Task: estimate the r²SCAN with semicore states result for a Ga atom (bonded to 4 O at 1.84 to 1.93 Å) in In-Ga-O in the amorphous phase (In:Ga at. ratio 1:2) (melt-quench model no. 8, without defects) (remark: such values missed their lab check; a learned potential made the glass).
Answer: ⁷¹Ga quadrupole coupling C_Q (eQV_zz/h) 23.2 MHz

Q: What does r2SCAN meta-GGA give for a Ga atom (bonded to 4 O; 3.75 Å from the defect) at an O vacancy with one H 3.2 Å away (charge -1; as H on metal; the missing O was bonded to 3 Ga; the metals nearest to the vacant site are Ga at 1.6 Å, In at 1.8 Å, Ga at 2.1 Å, Ga at 3.1 Å and Ga at 3.4 Å) in amorphous In-Ga oxide (In:Ga = 1:5) (remark: such values missed their lab check; a learned potential made the glass; metals trap two of the electrons, and in HSE06 such forms are almost never as stable as charge +1; the sign means little, as η is near 1)?
A: The ⁷¹Ga quadrupole coupling C_Q (eQV_zz/h) is 17.6 MHz and the η (EFG) is 0.99.